r2SCAN gives BaMgIrAl₂ [P4/mmm] a highest NQR line (Ba) of 2.27 MHz.
r2SCAN+rVV10 predicts that Mg₃GeI₈ [R-3m] has a highest NQR line (Ge) of 0.034 MHz.
r2SCAN predicts that MgPt12B4 [Im-3] has a highest NQR line (B) of 0.032 MHz.
r2SCAN gives Ta₄FePt [P4/mcc] a highest NQR line (Ta) of 128 MHz.
r2SCAN gives Mg3Ni2Ir3B [P-62m] a highest NQR line (B) of 0.099 MHz.
r2SCAN predicts that ScHfZn₂ [P4/mmm] has a highest NQR line (Hf) of 94.3 MHz, a field gradient Vzz (Zn) of 0.28 ×10²¹ V/m², a field gradient's asymmetry (Zn) of 0.78 and a highest NQR line (Zn) of 0.225 MHz.